- L21 InPd$_{2}$Y: r2SCAN TCR at room temperature 0.34 % per K, ρ(77 K) 5.1 μΩ-cm, 8 nm wire resistivity at room temperature along the best of three axes 33 μΩ-cm, electronic mean free path λ at room temperature weighted by contribution to the current 5.2 nm, Drude lifetime τ$_{D}$ at room temperature 6.3 fs, κ$_{e}$ (Wiedemann–Franz, 300 K) 33 W m-1 K-1
- YOCl (space group R-3m): r²SCAN+rVV10 Y root mean square displacement (1D RMSD) at 298 K 0.079 angstrom, O root mean square displacement (1D RMSD) at 298 K 0.087 angstrom, Cl root mean square displacement (1D RMSD) at 298 K 0.101 angstrom
- F$_{4}$LaRb (space group Pnma): r2SCAN maximum phonon frequency 411 cm^-1, highest zone-center longitudinal optical phonon frequency 411 cm^-1, mean phonon frequency 203 cm^-1, Debye temperature from the mean phonon frequency 389 K, maximum phonon gap 0 cm^-1, vibrational energy at 0 K 37.7 meV per atom
- N$_{4}$ScZr$_{3}$ (space group Pm$\bar{3}$m): r2SCAN ħω_p 7.7 eV, root-mean-square Fermi velocity 0.98 ×10⁶ m/s, logarithmic average phonon frequency ω$_{log}$ 35 meV, coupling-weighted RMS phonon energy 43 meV, λ⟨ω²⟩ 1100 meV², energy below which phonons contribute 50% of the EPC constant λ 32 meV